Mn1 Mo2 V6 (space group C2/m) | MACE-MPA-0 (machine-learned potential) | formation enthalpy: -0.10 eV atom⁻¹
Hf1 K3 O9 Ta2 (space group P-3m1) | r2SCAN-L | electronic DOS in a window of about ±0.4 eV centered on the Fermi energy: 0.411 states/eV per atom
Cr1 Ir1 Ni1(010) surface (space group P21/m), d_slab = 10.4 Å | vdW-DF-cx (remark: doubtful: it includes the strain energy of another functional's geometry) | surface energy σ: 3.15 J/m2
C1 K1 N1 Se1 (space group P21/c), substitutional Rb on the K site, 1/8 substitution | r²SCAN (remark: doubtful: the cell isn't fully relaxed) | ΔE_sub: -0.03 eV
Pd5Au4Ag2 (space group P-1), (010) surface, 9.6 Å film | r²SCAN | electronic DOS in a window of about ±0.2 eV centered on the Fermi energy: 0.585 states/eV per atom
H6 Rb3 Rh1 (space group Fm-3m) | optB86b-vdW (remark: doubtful: it includes the strain energy of another functional's geometry) | formation enthalpy: -0.34 eV atom⁻¹
RhPt2Ga2 (space group P-3m1), (10-10) surface, 10.7 Å film | PBEsol | work function Φ: 4.71 eV
wurtz-stannite Ag2CdGeS4, substitutional Bi on the Ge site, 1/4 substitution | SCAN+rVV10 | total magnetic moment per cell: 0.996 Bohr magnetons | largest local magnetic moment (spin contribution): 0.131 Bohr magnetons
ordered Hf0.5Ti0.5O2 (space group I41md) | RPA@r2SCAN | mixing energy relative to TiO2 and HfO2 in the P42/mnm structure: 24.32 meV/atom
Cu1 Hf1 S3 Tl1(110) surface (space group Cmcm), d_slab = 3.5 Å | HSE06 | mean nearest-neighbor separation: 2.372 Å | slab thickness between the outermost nuclei: 2.139 Å | shortest nearest-neighbor distance: 2.192 Å
Ba1 Ga1 Ir1 Sr1(11-20) surface (space group R3m), d_slab = 8.7 Å | PBEsol | electronic DOS in a window of about ±0.2 eV centered on the Fermi energy: 0.724 states/eV per atom
Ca1 I6 Mn2 (space group P-31m), substitutional Te on the I site, 1/18 substitution | r²SCAN | total magnetic moment per cell: 29 Bohr magnetons | largest local magnetic moment (spin contribution): 4.641 Bohr magnetons
Sn5SSe4 (space group C2/m), (100) surface, 6.0 Å film | HSE06 | calculated band gap: 1.09 eV
C1 N3 Nb2 Ta2(11-20) surface (space group P-3m1), d_slab = 4.6 Å | PBEsol | surface energy σ: 2.78 J/m2
Al1 Ga5 P1 Sb5 (space group P1), neutral Al antisite on the Sb site (site 3 of 5), pure-element reservoirs, 24-atom supercell | PBEsol | defect formation enthalpy ΔHf: 1.60 eV
Mo1 N7 Ti4 Zr2 (space group C2/m) | r²SCAN (remark: doubtful: it includes the strain energy of another functional's geometry) | formation enthalpy: -1.70 eV atom⁻¹
Ir1 Pt1 Si2 Y1(100) surface (space group P4/nmm), d_slab = 6.1 Å | PBEsol | work function Φ: 4.38 eV
Zr4TiN5 (space group R-3m), Hf substituting for Zr (site 2 of 2), 25% Hf | HSE06 | electronic DOS in a window of about ±0.4 eV centered on the Fermi energy: 0.284 states/eV per atom
Cr3 Ga1 Mn2 S8 (space group R-3m), neutral Cr antisite on the S site (next to 2 Cr, 1 Ga and 1 Mn), calculated in a cell of 28 atoms | PBEsol | average displacement of first-nearest-neighbor atoms away from the defect site: -0.183 Å | maximum displacement of a host atom from its unrelaxed position: 1.073 Å
Ge1 V5 (space group Cmmm) | r²SCAN | formation enthalpy: -0.22 eV atom⁻¹
Mn5 Nb4 Zr1(101) surface (space group P4/mmm), d_slab = 11.9 Å | HSE12s | net magnetic moment μ: 0.57 μB/atom
Al6 Sr5 (space group P-6m2) | r2SCAN+SOC | electronic DOS in a window of about ±0.4 eV centered on the Fermi energy: 0.569 states/eV per atom
Rh1 Sn1 Y2(100) surface (space group P21/m), d_slab = 11.6 Å | r²SCAN | mean nearest-neighbor separation: 2.788 Å | slab thickness between the outermost nuclei: 10.30 Å | shortest nearest-neighbor distance: 2.732 Å
Cu1 Rh2 Sc4 Zn1 (space group R-3m) | PBEsol (remark: without LO-TO splitting) | highest optical phonon frequency at Γ: 253 1/cm